Simulation summary

formula  symmetry  system  method  remark  result
3C-SiC  F-43m  interstitial Al, charge +3  PBEsol  -  onsite force constant Φii of the aluminum atom along any direction 29.9 eV/Å²
clean W(110)  -  reaction MoCl5 → MoCl4* + Cl* at a full inhibitor layer of bis(dimethylamino)dimethylsilane (bound by SiMe2(NMe2)2 → SiC4H12N* + C2H6N*; 1.3 per nm²), less one molecule per cell,, 1.48 nm² cell, gas at 10 Pa  transition-state theory on r²SCAN+rVV10  not checked against measurements; with estimated vibrations  log10 of the attempt frequency for reaction from the adsorbed state in s⁻¹ at 400 °C 13.2; log10(k/s⁻¹) from the adsorbed state at 400 °C 9.5
amorphous HfO₂ with 6.7 OH per 100 Å² of surface  -  reaction O-H* + HfI4 → O-HfI3* + HI at a full inhibitor layer of (dimethylamino)trimethylsilane (bound by SiMe3(NMe2) + H* → SiC3H9* + C2H7N; 2.5 per nm²), less one molecule per cell,, 1.19 nm² cell, gas at 10 Pa  transition-state theory on optB88-vdW//r²SCAN+rVV10  not checked against measurements; a higher saddle may lie on the way; a lower path may exist; from a constrained structure, not a true saddle; one patch of a glass that a learned potential made; the rate leaves out the wait in a deeper state, so may be far too fast; the top may be a constrained point on the way into the layer; with estimated vibrations  log10(net TOF / s⁻¹) at 150 °C, without competing reactions 3.9; log10(net TOF / s⁻¹) at 250 °C, without competing reactions 3.1; log10(net TOF / s⁻¹) at 350 °C, without competing reactions 2.4
oxidation of the Si-Si bond in the silicon cluster model SiH(SiH₃)(OH)-SiH₃ by H₂O₂ in aqueous solution  -  3 further explicit waters, etchant at 1 mol/L, one-step oxidation  ωB97M-V/C-PCM//B3LYP-D4  this method missed its lab check  ΔGRC relative to isolated reactants (T = 25 °C) 25.3 kJ/mol; Gibbs energy of the transition state relative to the separated reactants (2 Si-O bonds form, Si-Si breaks, O-O breaks and 2 H transfers, 25 °C) 111.1 kJ/mol; ΔG(separated reactants → product complex) at 25 °C -514.1 kJ/mol
polar orthorhombic (Pca21) ZrO2 with Lu on 6.25% of the cation sites and compensating vacancies on 1.56% of the O sites  -  (001) film at +2% biaxial strain, one quasi-random Zr30Lu2O63 cell  r²SCAN+rVV10  -  effective coordination number of Lu 6.3; mean bond length of lutetium atoms 2.235 Å; effective coordination number of Zr 6.5; mean bond length of zirconium atoms 2.154 Å; effective coordination number of O 3.3; mean bond length of oxygen atoms 2.158 Å
Σ3 (112)[1-10] symmetric tilt CSL boundary in CsCl-type IrAl with Al substituted by W  -  one solute atom per 0.88 nm²  r²SCAN  not checked against measurements  free-surface minus interface segregation energy per solute atom (Rice-Wang, negative = embrittling), with the solute at its as-cleaved surface site 0.26 eV; solute-induced change in work of separation, without solute migration to a more stable surface site 0.05 J/m^2; E(solute at its as-cleaved free-surface site) − E(solute substituted in bulk IrAl) -1.26 eV
H-passivated Si(111) surface with one H bonded to each top-layer Si  -  band of the torsion of CH3 bonded to N (mixed with the torsion of CH3 bonded to C; Hf-N stretch of N bonded to two C and Hf; one mode per cell) at the reacting site after the step Si-H* + Hf(NEtMe)4 → Si-Hf(NEtMe)3* + HNEtMe, 1.2 nm² cell  rev-vdW-DF2  not checked against measurements; the product may have lower forms  IR intensity per cell from the dynamic dipole normal to the surface 0.0 km/mol
α-quartz silicon dioxide  -  C_O-C_O pair, charge 0  r²SCAN  -  atoms-in-molecules (AIM) charge of one silicon atom 5.9 Å from the defect's center 3.23 e